First-principles data

We ran PET-OMat-S (machine-learned potential) on orthorhombic TaTi3Si4 (Pmmm, #47) (-1% [001] uniaxial strain) and found that its energy relative to the unstrained cell is 0.658 meV/atom and its uniaxial stress, positive in tension is -1.444 GPa.
When orthorhombic Na2NiO2 (Immm, #71) (uniaxial [100] strain of +3%, laterally clamped) is calculated with PET-MAD-S 1.6 (machine-learned potential), the energy relative to the unstrained cell is 8.223 meV/atom and the uniaxial stress, positive in tension is 7.166 GPa.
We ran GFN1-xTB (tight binding) on Ge2Si3 (R3m) (+3% biaxial strain in the (0001) plane) and found that its energy relative to the unstrained cell is 19.19 meV/atom and its mean in-plane stress, positive in tension is 4.196 GPa.
We ran DFT (PBEsol) on beta-tridymite SiO2 (P63/mmc) (-2% uniaxial strain along [1-100]) and found that its energy relative to the unstrained cell is 3.139 meV/atom and its uniaxial stress, positive in tension is -2.933 GPa.
When CdZn2S3 (Imm2) (+1% biaxial strain in the (100) plane) is calculated with Stillinger-Weber (force field), the energy relative to the unstrained cell is 1.570 meV/atom and the mean in-plane stress, positive in tension is 1.157 GPa.
We ran DFT (PBE) on CsRb3H4 (Pm-3m) (+1.5% uniaxial strain along [110], other dimensions held) and found that its energy relative to the unstrained cell is -0.022 meV/atom and its uniaxial stress, positive in tension is 0.312 GPa.
We ran PET-OMat-S (machine-learned potential) on GaAlPAs (P3m1) (+0.5% biaxial strain in the (0001) plane) and found that its energy relative to the unstrained cell is 0.574 meV/atom and its mean in-plane stress, positive in tension is 0.821 GPa.
When hexagonal ZnTe (P63mc, #186) (uniaxial [0001] strain of +1%, laterally clamped) is calculated with DFT-LDA, the energy relative to the unstrained cell is 0.779 meV/atom and the uniaxial stress, positive in tension is 0.881 GPa.
When tetragonal YSc4N5 (I4/m, #87) ((110)-plane biaxial strain: +2%, cell clamped out of plane) is calculated with PET-MAD-S 1.6 (machine-learned potential), the energy relative to the unstrained cell is 12.55 meV/atom and the mean in-plane stress, positive in tension is 8.039 GPa.
When hexagonal HfAl (P-6m2, #187) (-1% [1-100] uniaxial strain) is calculated with PET-OMat-S (machine-learned potential), the energy relative to the unstrained cell is 0.443 meV/atom and the uniaxial stress, positive in tension is -0.897 GPa.
When trigonal In2GaP3 (P3m1, #156) (shear strain of +3.6% between the [1-100] and [11-20] directions) is calculated with DFT (PBEsol), the energy relative to the unstrained cell is 3.789 meV/atom and the shear stress is 1.427 GPa.
When monoclinic AgZn2InSe4 (Pm, #6) (-2.4% (001) biaxial strain) is calculated with PET-MAD-S 1.6 (machine-learned potential), the energy relative to the unstrained cell is 7.442 meV/atom and the mean in-plane stress, positive in tension is -1.976 GPa.
We ran PET-MAD-S 1.6+D3(BJ) (machine-learned potential) on cinnabar-type HgSe (+1.5% (0001) biaxial strain) and found that its energy relative to the unstrained cell is 1.233 meV/atom and its mean in-plane stress, positive in tension is 0.472 GPa.
When rhombohedral HfSi2N4 (R3m, #160) (-1% (11-20) biaxial strain) is calculated with DFT (PBEsol), the energy relative to the unstrained cell is 1.889 meV/atom and the mean in-plane stress, positive in tension is -2.898 GPa.
We ran r2SCAN+rVV10 on wurtzite MgTe (+2.4% (11-20) biaxial strain) and found that its energy relative to the unstrained cell is 7.081 meV/atom and its mean in-plane stress, positive in tension is 1.450 GPa.
We ran DFT (PBEsol) on orthorhombic ZnGeCSe (I212121, #24) ((100)-plane biaxial strain: +4.5%, cell clamped out of plane) and found that its energy relative to the unstrained cell is 41.47 meV/atom and its mean in-plane stress, positive in tension is 8.518 GPa.